First-principles data

1. rhombohedral SrKSbO3 (space group R3m, #160), wavelength: 1064: crystal optics for second-harmonic generation (r²SCAN+rVV10's bands, shifted to HSE06's gap) birefringence at 1064 nm 0.008
2. trigonal GaYTeO6 (space group P312, #149), wavelength: 1064: crystal optics for second-harmonic generation (r²SCAN's bands, shifted to HSE06's gap) birefringence at 1064 nm 0.070, shortest phase-matched harmonic 324 nm
3. trigonal Sr2BH4I3 (space group P3m1, #156), wavelength: 1064: crystal optics for second-harmonic generation (r²SCAN's bands, shifted to HSE06's gap) birefringence at 1064 nm 0.007
4. triclinic ZnCa2Si3N6 (space group P1, #1), wavelength: 1064: crystal optics for second-harmonic generation (PBE's bands, shifted to HSE06's gap) birefringence at 1064 nm 0.042, shortest phase-matched harmonic 574 nm